DFT results

Ni2Al3 (space group P-3m1), fluorine displaced off-center from the nickel lattice site
functional: GGA-PBEsol
remark: not checked against measurements; a lower pair with a displaced host atom isn't counted
formation energy relative to that of F's most stable site (extreme Ni-rich limit, where a native defect costs no energy): 0.26 eV